Computed values

Crystal; Space group; Functional; Result
SnGaBa; P6₃mc, #186; DFT (r2SCAN); "D_calc 5.65 g/cc; decomposition energy ΔE_d (compound minus competing phases) -4 meV/atom; cohesive energy (E_coh) 3.38 eV/atom; D(E_F) 0.42 per eV per atom"
Zr3Ti2Rh3; P63/mcm; DFT (r2SCAN); average volume per atom 17.8 Å^3/atom
Ta₃Cs₂I₅Cl₄; C2/m, #12; rev-vdW-DF2; ΔH_f -1.18 eV/atom
Ti₃BN; Cmcm, #63; DFT (r2SCAN); average volume per atom 11.6 Å^3/atom
LuTaCS; R3m; DFT (PBE); net magnetization 0.00 μ_B/atom
ordered KI₀.₅Cl₀.₅; P4/mmm, #123; DFT (r2SCAN); "D_calc 3.01 g/cc; decomposition energy ΔE_d (compound minus competing phases) 94 meV/atom; cohesive energy (E_coh) 2.94 eV/atom"
CuMn₃Li₂P₃; P-4m2, #115; DFT (r2SCAN); ΔH_f -0.63 eV/atom
MnNi2Pt; I4/mmm; DFT (r2SCAN); "largest atomic magnetic moment 3.75 μ_B; net magnetization 1.29 T; absolute spin polarisation at the Fermi level 53 %; lowest energy among non-FM spin configurations, referenced to FM 32.8 meV per magnetic atom"